Simulation summary

- (110)-oriented tetragonal Mg3PtPd2 surface (P4/mmm), 12.7 Å film: DFT-HSE06 density of states N(E) averaged over approximately EF ± 0.2 eV 0.350 states/eV per atom
- Co2GaGe2 (P-3m1), (0001) surface, 9.4 Å film: rMS-RPBEl density of states N(E) averaged over approximately EF ± 0.2 eV 0.553 states/eV per atom
- NiAlP, (110)-cut slab, about 12 Å thick (on the ordered crystal's own axes), with Ga for the outermost Al: DFT-HSE06 density of states N(E) averaged over approximately EF ± 0.2 eV 0.189 states/eV per atom
- (100)-oriented tetragonal La5GaSe4 surface (I4/m), 4.8 Å film: DFT-r2SCAN density of states N(E) averaged over approximately EF ± 0.2 eV 0.757 states/eV per atom
- (11-20)-oriented rhombohedral CaCoNi2Ga4 surface (R-3m), 10.0 Å film: DFT-PBEsol density of states N(E) averaged over approximately EF ± 0.2 eV 0.764 states/eV per atom
- tetragonal CaCo2SiP (I4mm): DFT-r2SCAN density of states N(E) averaged over approximately EF ± 0.2 eV 0.535 states/eV per atom
- tetragonal Mg4Pd5Au (P4/mmm): r2SCAN+rVV10 density of states N(E) averaged over approximately EF ± 0.2 eV 0.273 states/eV per atom
- hexagonal YPd2Sn (P63/mmc): DFT-HSE06 density of states N(E) averaged over approximately EF ± 0.2 eV 0.389 states/eV per atom